Simulation summary

r2SCAN+rVV10 gives a vacuum-separated Hf0.5Zr0.5O2 (101) slab containing 6 cation planes and constructed from the tetragonal structure (space group P42/nmc) (indexed on a 3.6 × 3.6 × 5.2 Å cell, Hf and Zr in alternate planes, 1×2 cell, bare, doped with 2 Y for Hf and 1 O vacancy per 90 Å² cell, dopants in the outermost cation layer at the face with the lower vacuum level before doping) (remark: this method missed its lab check; the doped film is only metastable) an Y seg. energy vs. mid-slab position (favourable when negative) of -0.863 eV per Y.
r2SCAN+rVV10 gives an unsupported (-111) nanosheet comprising 6 cationic layers of m-HfO2 (P21/c) ((2×1) slab cell, clean, 2 Y-for-Hf substitution and 1 V_O per 87 Å² surface unit cell, dopants in the surface cation plane) (remark: this method missed its lab check) an Y seg. energy vs. mid-slab position (favourable when negative) of -1.350 eV per Y.